DFT (r2SCAN) gives Cu2HgSnS4 [Aem2] a near-Fermi-level density of states (DOS, window half-width ≈ 0.4 eV) of 0.188 states/eV per atom and an energy difference ΔE with respect to the I-42m ordered configuration of 67.79 meV/atom. r2SCAN+D3(BJ) gives TiP4 [Cmmm] a near-Fermi-level density of states (DOS, window half-width ≈ 0.4 eV) of 0.410 states/eV per atom, a G_Hill of 75.89 GPa, a VRH-averaged elastic modulus E of 185.9 GPa and a ν_VRH of 0.225.